Tc2N in No. 194 / DFT (LDA) / reflectance at 58.4 nm by TDDFT: 28.6 % / reflectance at 30.4 nm by TDDFT: 0.75 % / depth of absorption at 58.4 nm by TDDFT: 4.6 nm / depth of absorption at 30.4 nm by TDDFT: 14.0 nm
AlMgLaS4 in No. 74 / DFT (r2SCAN) / reflectance at 58.4 nm by TDDFT: 6 % / reflectance at 30.4 nm by TDDFT: 0.34 % / depth of absorption at 58.4 nm by TDDFT: 16.5 nm / depth of absorption at 30.4 nm by TDDFT: 133.1 nm